DFT results

* InGaZnO4 in the amorphous state, In atom (bonded to 5 O; to 6 O without the defect; 2.27 Å from the defect) at an O vacancy (charge 0; the missing O was bonded to 3 In and 1 Ga; nearest metals In at 1.7 Å, In at 2.2 Å, Ga at 2.2 Å, In at 2.3 Å and Ga at 3.5 Å): r2SCAN meta-GGA (remark: not checked against measurements; a learned potential made the glass; it may ionize in a larger cell; with the core hole its sign may differ) initial-state In 1s binding-energy shift (relative to its element's mean in the defect-free film) 0.03 eV, initial-state In 1s binding-energy shift (relative to the same atom without the defect) 0.29 eV
* h-boron nitride in P63/mmc, no. 194, carbon substituting for boron (CB), at the measured lattice, charge 0, spin 1/2, about C3v symmetry, nucleus: N with 1 C at 1.41 Å and 2 B at 1.45 Å, 1.41 Å from the atom with the most spin, mean of 3 alike: PBEsol on HSE06 geometries isotropic ¹⁴N hyperfine coupling a -3.97 MHz, axial ¹⁴N hyperfine coupling b (A∥ = a + 2b) 1.52 MHz, quadrupole coupling eQVzz/h of ¹⁴N 2.15 MHz, net spin on the atom (in its Voronoi cell) 0.036 electrons